Computed values

| Formula | Space group | Case | Theory | Remark | Result |
|---|---|---|---|---|---|
| bare Ru(0001) | - | reaction [C2H2O2]H* + RuO4 → [C2H2O2]ORuO2(OH)* at a full inhibitor layer of acetic acid (bound by AcOH → C2H3O2* + ½ H2; 7.6 per nm²), 1.57 nm² cell, gas at 10 Pa | transition-state theory on optB88-vdW//r²SCAN+rVV10 | not checked against measurements; each molecule is taken to wait as the bound ion; from a constrained structure, not a true saddle; the adsorbed precursor is ionized, so this holds only at about one per cell; the product can fall back, so it assumes a further step that takes 1 s; with estimated vibrations | log10(r_net / s⁻¹) per site at 150 °C, competing reactions neglected -4.8; log10(r_net / s⁻¹) per site at 250 °C, competing reactions neglected -4.1; log10(r_net / s⁻¹) per site at 350 °C, competing reactions neglected -5.5 |
| wurtzite Al0.75Sc0.25N containing 8.33 at.% gallium relative to total cations | - | (0001) epitaxial film, -3% biaxial strain, alloy modeled by one Al32Sc12Ga4N48 SQS | r²SCAN+rVV10 | this method missed its lab check | optical dielectric constant normal to the c-axis 4.86; high-frequency relative permittivity ε_∞ along c 5.06 |
| rhodium aluminide | Pm-3m | unsupported (100) film with a thickness of 0.45 nm, made, 3 atomic layers thick, Al-terminated top and bottom, current in the [010] direction at 300 K | r2SCAN | not checked against measurements; the relaxation wasn't fully converged; magnetic here, unlike the bulk, perhaps spuriously; functionals differ widely on its moments | width-normalised ballistic conductance for a chemical potential shift of -0.2 eV 5.21 G₀/nm; width-normalised ballistic conductance for a chemical potential shift of -0.1 eV 5.37 G₀/nm; width-normalised ballistic conductance for a chemical potential shift of +0.1 eV 5.67 G₀/nm; width-normalised ballistic conductance for a chemical potential shift of +0.2 eV 5.79 G₀/nm |
| HfO2 (polar orthorhombic, No. 29) doped with La on 12.5% of cation sites and F on 6.25% of anion sites | - | zero external stress, single Hf28La4O60F4 SQS cell, concerted ferroelectric switching via tetragonal geometry | LDA | not checked against measurements; the tetragonal structure is distorted | ferroelectric switching barrier 72.4 meV per formula unit; energy difference between the reversed and initial states at fixed dopant positions 44.7 meV per formula unit; c-axis spontaneous polarization, half the polarization change on switching 46.0 μC cm⁻² |
| oxygen vacancy close to the interface between amorphous Al2O3 and (-201) β-Ga2O3 | - | 1.1 Å from interface 1 on the amorphous Al2O3 side | r2SCAN | one site in one model; a lower structure may be missing; the same calculation in HSE06 missed its lab check | (+2/0) CTL referenced to the VBM of β-Ga2O3 2.70 eV |
| coherent epitaxial Zn film on Cu(110) | - | 1-monolayer film | r²SCAN+rVV10 | - | work function, φ 4.16 eV; minimum interatomic distance between the first monolayer and substrate Cu 2.49 Å; net atomic charge from Bader analysis, per first-layer atom 0.13 e; absolute Hirshfeld spin moment per atom of the top layer 0.00 μB |
| α-As2Te3 | C2/m | Zn on As's site, on the 4i site with 6 Te neighbours at a mean 2.88 Å | HSE06 | - | nearest-neighbour distance d_NN of Zn (neighbour: Te), charge +1 2.55 Å; displacement of Zn from the lattice site in charge state +1 0.88 Å; nearest-neighbour distance d_NN of Zn (neighbour: Te), charge -1 2.62 Å; displacement of Zn from the lattice site in charge state -1 0.67 Å |
| O-atom loss on electron ionization of gaseous Ir(O)H (products: IrH⁺ + O + 2 e⁻) | - | - | CCSD(T)//ωB97X-D3(BJ) | not checked against measurements; a large triples correction | reaction threshold energy from thermochemistry at 0 K 13.44 eV |
| HCOO(ads) on Ir(111) (1.9 CH3C5H4/nm² preadsorbed) | - | slab cell with a surface area of 1.61 nm² | optB88-vdW//rev-vdW-DF2 | the same calculation in rev-vdW-DF2 missed its lab check on clean surfaces; the clean surface's cell may differ in width | change in adsorption energy relative to the clean surface (positive = weaker binding) 0.01 eV |
| Si(100)-(2×1), with one H on each dimer atom | - | tetrakis(dimethylamido)hafnium adsorbed on a full inhibitor layer of butylphosphonic acid (bound by BuPO3H2 + H* → PC4H10O3* + H2; 5.1 per nm²), 1.18 nm² cell | transition-state theory on r²SCAN+rVV10 | not checked against measurements; with estimated vibrations | Arrhenius parameter E_a of molecular desorption at 250 °C 0.74 eV; log10 of the attempt frequency for molecular desorption in s⁻¹ at 250 °C 19.1; log10 of the rate constant for non-dissociative desorption in s⁻¹ at 150 °C 10.3; log10 of the rate constant for non-dissociative desorption in s⁻¹ at 250 °C 12.0 |
| the reaction BC* → B* + C* on Al-terminated RuAl(100) | - | - | rev-vdW-DF2 | - | length of the breaking B-C bond in the transition state 2.18 Å; absolute value of the transition-state imaginary frequency, frozen slab 310 cm-1; net adsorbate charge at the transition state from Bader analysis -3.27 e; zero-point energy contribution to the forward activation barrier -0.06 eV |
| rutile TiO2 | - | (110) film strained 50% of the way to the lattice of IrO2, space group Cmm2, the ideal rutile cell's axes a ≤ b | PBEsol | not checked against measurements | lattice parameter a 4.543 Å; lattice parameter b 4.543 Å; unit-cell edge length c 3.047 Å; volume per f.u. 31.44 Å3; largest cell-angle deviation Δθ_max from 90° 0.3 deg |
| Al(CH3CH(CH3)O)(N(CH3)2) adsorbed on Al-terminated γ-TiAl(110) | - | - | rev-vdW-DF2 | - | shortest Al-Ti distance (adsorbate Al, surface Ti) 2.57 Å; nearest-neighbour distance from adsorbate Al to surface Al 2.73 Å; shortest O-Al distance (adsorbate O, surface Al) 2.00 Å; shortest N-Al distance (adsorbate N, surface Al) 2.15 Å; d(C–C) in the adsorbate 1.52 Å; internal Al-O bond length of the adsorbate 1.84 Å |
| an O vacancy holding one H in amorphous InGaZnO4 of low density (5.24 g/cm³) | - | mean over 6 sites with 2 Ga + 1 Zn around the site, Fermi level at the conduction band minimum, against ½O2 and ½H2 | HSE06 | a learned potential made the glass; not checked against measurements; some of its traps are shallow in r2SCAN, and may ionise in a larger cell | E_f (q = -1) 4.52 eV |
| a-Al2O3 slab with 7.2 surface OH per nm² | - | reaction [C6H6N]* + MoCl5 → Cl* + [C6H6N]MoCl4 at a full inhibitor layer of aniline (bound by aniline + OH* → C6H6N* + H2O; 4.5 per nm²), less one molecule per cell,, 1.11 nm² supercell, gas pressure 10 Pa | transition-state theory on rev-vdW-DF2//r²SCAN+rVV10 | not checked against measurements; from a constrained structure, not a true saddle; one patch of a glass that a learned potential made; the slab has a lower form; with estimated vibrations | Arrhenius activation energy for reaction from the adsorbed state (400 °C) 0.53 eV; base-10 logarithm of the unimolecular rate constant from the adsorbed state in s⁻¹ at 400 °C 6.4; log10 of the reaction probability at 400 °C -6.7 |
| gas-phase reaction TeH(OSiMe3) → TeH + OSiMe3 | - | - | PBE0-D3(BJ) | not checked against measurements; spin-orbit coupling is treated only roughly | bond dissociation enthalpy, ΔH_298 248.8 kJ/mol; ΔS_rxn at 298 K and 1 bar 146 J/(mol K) |